DFT results

monoclinic hafnium oxide, scandium–niobium complex (Sc_Hf–Nb_Hf), charge -1, spin 1/2, about C1 symmetry, nucleus: Sc with 7 O at 2.06 to 2.31 Å, part of the defect, 3.85 Å from the atom with the most spin by r2SCAN on HSE06 geometries → net spin on the atom (in its Voronoi cell) 0.006 electrons
4H-SiC (space group P63mc), Si on C's site next to vanadium (V, which isn't a vacancy) on Si's site, 4H polytype, charge 0, spin 1/2, on the quasi-cubic site of C and the quasi-cubic site of Si, about C1 symmetry, nucleus: Si with 4 C at 1.86 to 1.94 Å, 2.67 Å from the atom with the most spin by r2SCAN on HSE06 geometries → net spin on the atom (in its Voronoi cell) 0.014 electrons
alpha-quartz GeO2 (space group P3121), Si on Ge's site next to Y on Ge's site, charge 0, spin 1/2, about C1 symmetry, nucleus: Si with 4 O at 1.58 to 1.64 Å, part of the defect, 3.66 Å from the atom with the most spin by r2SCAN on HSE06 geometries (remark: a lower, rearranged state exists) → net spin on the atom (in its Voronoi cell) 0.000 electrons
ordered Hf0.5Zr0.5O2 (space group Pc), tungsten on the hafnium site (W_Hf), polar orthorhombic phase, Hf and Zr in alternate (001) planes, charge +1, spin 1/2, about C1 symmetry, nucleus: Hf with 7 O at 2.02 to 2.26 Å, 3.79 Å from the atom with the most spin by PBEsol on HSE06 geometries → net spin on the atom (in its Voronoi cell) 0.005 electrons